DFT results

rhombohedral zinc chromium oxide Zn$_3$Cr$_3$O$_8$ (R$\bar{3}$m)
functional: DFT-r2SCAN
percentage of the positive CTE contribution offset by negative-Grüneisen modes at 300 K (r2SCAN): 0.00 %
r2SCAN full-QHA average linear CTE at 300 K: 6.9 ppm/°C
adiabatic-to-isothermal elastic relaxation strength at 300 K with the r2SCAN meta-GGA: 7.37 parts per thousand

antiperovskite La$_3$InO (Pm$\bar{3}$m)
functional: PBEsol with the coupling to phonons
linear specific heat coefficient: 8.34 mJ/(mol K²)

rhombohedral NaSr$_2$Au$_4$ intermetallic (R$\bar{3}$m)
functional: DFT-r2SCAN
magnetic moment: 0.00 Bohr magnetons per atom

AgZn2InS4 (I-42m), (110) surface
functional: DFT-r2SCAN
surface energy per unit area: 0.49 J/m2

monoclinic scandium tantalum carbide ScTa$_5$C$_5$ (C2/m)
functional: DFT-r2SCAN
calculated E$_g$: 0.00 eV

Sc5SbSe5 (Cm), spin-orbit: if heavy
functional: the Boltzmann equation for a metal (on r2SCAN's electron-phonon coupling, with PBEsol's spin-orbit correction)
intrinsic (phonon-limited) resistivity ρ at 300 K: 33.74 micro-ohm cm
electrical resistivity due to phonon scattering at 300 K in the direction of highest conductivity (r²SCAN plus any spin-orbit coupling correction): 31.27 micro-ohm cm
ρ$_{max}$/ρ$_{min}$ over directions (r2SCAN, SOC-corrected where applicable): 1.14
r2SCAN electron mean free path at 300 K, including any spin-orbit correction: 6.4 nm
r2SCAN Drude scattering time τ of electrons at 300 K, including any SOC correction: 11.9 fs
300 K resistivity of 8-nm-wide square nanowires from r2SCAN, corrected for spin-orbit interaction where applicable: 59.3 micro-ohm cm

BaAu2 (P6/mmm), element: Ba
functional: PBEsol, harmonic
one-dimensional root mean square displacement of barium atoms at 298 K (PBEsol): 0.115 angstrom

tetragonal strontium lead titanium oxide SrPbTi$_2$O$_6$ (P4/mmm)
functional: DFT-r2SCAN
bulk modulus: 192 GPa

orthorhombic Y$_3$Mg$_2$Os intermetallic (Cmmm), (100)-oriented surface
functional: DFT-r2SCAN
work function: 3.28 eV

Sr3Al2O6 (I4/mmm)
functional: DD-RSH-CAM with spin-orbit coupling
calculated E$_g$: 5.29 eV
measured: Sr3Al2O6 (Pa-3): band gap = 6.3 eV

Suzuki-type Na$_6$MgBr$_8$
functional: DFT-HSE06
calculated E$_g$: 5.42 eV

hexagonal BaCdOTe (P6$_3$mc)
functional: PBEsol, with the gap widened to HSE06's
electronic part of the relative permittivity after widening the bandgap to that of HSE06: 5.6
static dielectric constant with the band gap corrected to the HSE06 value: 13.1